First-principles data

[r²SCAN] ordered In0.6Al0.4P0.4Sb0.6 in R3m (remark: without LO-TO splitting): highest phonon wavenumber at q = 0 (without LO–TO splitting) = 420 cm-1
[DD-r2SCANH] CuGdO2 in P63/mmc, -2% equibiaxial strain in (0001): calculated band gap E_g = 4.23 eV